First-principles data

Task: estimate the HISS result for a vacancy on the Ga site near the interface of Al$_{2}$O$_{3}$ and As-terminated In$_{0.5}$Ga$_{0.5}$As (001) (IF 1, upper As-terminated (001) In$_{0.5}$Ga$_{0.5}$As face against Al$_{2}$O$_{3}$, depth 5.4 Å in In$_{0.5}$Ga$_{0.5}$As, NN: 4 As) (remark: one site in one model; the defect moves or rebonds away from this site; the same calculation in HSE06 missed its lab check).
Answer: transition level above valence band of In0.5Ga0.5As (+3/+1) 0.06 eV and transition level above valence band of In0.5Ga0.5As (+1/-3) 0.76 eV